First-principles data

Crystal  System  Theory  Remark  Result
substrate-free TiO$_{2}$ film (tetragonal rutile, P42/mnm) with (001) orientation and 10 layers of cations  at +2% biaxial strain, bare  r2SCAN+rVV10  not checked against measurements  cation layer 1 effective coordination number (layers numbered from the higher-vacuum-level side) 3.8; cation layer 2 effective coordination number (layers numbered from the higher-vacuum-level side) 4.8; cation layer 3 effective coordination number (layers numbered from the higher-vacuum-level side) 5.1; cation layer 4 effective coordination number (layers numbered from the higher-vacuum-level side) 5.3; cation layer 5 effective coordination number (layers numbered from the higher-vacuum-level side) 5.3; cation layer 6 effective coordination number (layers numbered from the higher-vacuum-level side) 5.3
AsH$_{3}$(ads) on clean W(110)  coverage 0.88 per nm², intact  r2SCAN+rVV10  at best metastable, as a reacted form is lower in r2SCAN+rVV10  net Bader charge of the adsorbate 0.02 e; adsorption-induced work function change -0.55 eV